First-principles data

According to HISS+SOC, the CoSn4 (101) surface (P4/nbm) (slab thickness = 8.3 Å) has a theoretical band gap of 0.0 eV.
At the PBEsol+DMFT level, Au substituting for Ru in RuFeIrSi (F-43m) (25% Au) shows a largest lasting moment of a d shell in the paramagnet of 2.716 μB and a largest instantaneous moment of a d shell of 2.874 μB.
According to hybrid DFT (HSE06), the Ca5PdAu4 (110) surface (P4/mmm) (slab thickness = 7.5 Å) has a density of states within about 0.2 eV of the Fermi level of 0.471 states/eV per atom.
According to HSE06+D3(BJ), a Br atom occupying a Se lattice site (Br_Se) (site 2 of 2) in NbSe2 (P63/mmc) (site fraction 1/32) (remark: doubtful: the cells may differ in a second way, such as a distortion that only some of them made, so their differences needn't come from the stated change) has a substitution energy of -0.8 eV.